HSE06 hybrid DFT predicts that Cu2Al2TeS3 in C2, #5 has a computed minimum direct band gap of 2.39 eV and a computed E_gap with SO coupling of 2.35 eV.
DFT (PBEsol) gives TiNi6Pt4ZnAl8 in I-4, #82 a magnetic moment per atom of 0.00 μ_B/atom.
r2SCAN meta-GGA predicts that La2YPt2 in R-3, #148 has a ΔEf of -1.09 eV atom⁻¹.
r2SCAN meta-GGA predicts that a neutral Ge vacancy in ZnIn2GeN4 in I-42m has a change in net spin moment caused by a single vacancy of 0.00 μB.